Task: estimate the HISS result for an O vacancy with added NH near the interface of amorphous Al2O3 on amorphous InGaZnO4 (0.4 Å into the amorphous Al2O3 from interface 2) (remark: one site in one model; the passivant doesn't stay bonded at the defect; includes a wider rearrangement of the stack; an unsure charge correction; the same calculation in HSE06 missed its lab check).
Answer: trap energy E_T − E_V for the +6/+5 transition, with respect to the a-InGaZnO4 valence band 1.37 eV and trap energy E_T − E_V for the +5/0 transition, with respect to the a-InGaZnO4 valence band 2.43 eV

Task: estimate the r²SCAN result for a Si vacancy near the interface of amorphous SiO2 on amorphous InGaZnO4 (1.8 Å into the amorphous SiO2 from interface 1) (remark: one site in one model; includes a wider rearrangement of the stack; an unsure charge correction; the same calculation in HSE06 missed its lab check).
Answer: trap energy E_T − E_V for the 0/-2 transition, with respect to the a-InGaZnO4 valence band 1.07 eV and trap energy E_T − E_V for the -2/-4 transition, with respect to the a-InGaZnO4 valence band 1.40 eV

Task: estimate the HISS result for O_i near the a-HfO2/a-InGaZnO4 interface (0.7 Å deep in a-InGaZnO4 from interface 1, 1 In + 1 O bonded in charge state +1, 1 Ga + 1 In + 1 Zn bonded in charge state -2) (remark: one site in one model; the glass itself may hold the carrier; includes a wider rearrangement of the stack; the defect moves or rebonds away from this site; not converged with the cell's size; its depth differs with its charge; the same calculation in HSE06 missed its lab check).
Answer: trap energy E_T − E_V for the 0/-2 transition, with respect to the a-InGaZnO4 valence band 2.83 eV